Compound, Symmetry, Case, Functional, Remark, ΔHf [eV/atom]
Hg2 Se1 Te2 Zn1, Cm, -, PBEsol+D3, doubtful: it includes the strain energy of another functional's geometry, -0.2
Se10 Sn2 Ti2 Zr1, C2/m, "2D sheet, number of layers: 1", HSE06+D3(BJ), doubtful: it includes the strain energy of another functional's geometry, -0.8
Co1 Ge2 Mo2 Ni1, Pmc2₁, -, DFT (PBEsol), -, -0.2
In2 Sc9 Zr1, P4/mmm, -, mBEEF, doubtful: it includes the strain energy of another functional's geometry, -0.2
Co2 Ge1 La2 Pb3 Si2, C2, -, DFT (PBEsol), -, -0.4
Rb2TeCl2Br4, I4/m, -, r2SCAN meta-GGA, -, -1.4
perovskite SmScO₃, -, -, MACE-MPA-0 (machine-learned potential), -, -3.7
Ga7BAs4Sb4, Amm2, -, DFT-LDA, doubtful: it includes the strain energy of another functional's geometry, -0.1
Sn4Ge4SeS3Te4, Cm, -, rev-vdW-DF2, -, -0.3
In2 Mg1 Sn2 Zn1, Ibam, -, vdW-DF3-opt1, doubtful: it includes the strain energy of another functional's geometry, 0.0
Au6In5Bi, R32, -, TM, doubtful: it includes the strain energy of another functional's geometry, -0.1
Rh1 Sc1 Si3, Cmmm, -, DFT (PBEsol), -, -0.7
Ru1 Si1 Ta1, Pnma, -, BEEF-vdW, doubtful: it includes the strain energy of another functional's geometry, -0.6
O4 Si1 Ti1, P4̄2₁m, -, TM, doubtful: it includes the strain energy of another functional's geometry, -2.9
Cr1 I1 Se1, Pmmn, -, r2SCAN+rVV10, -, -0.9
Mo1 Se4 Ta1, Pm, -, DFT-LDA, doubtful: it includes the strain energy of another functional's geometry, -0.7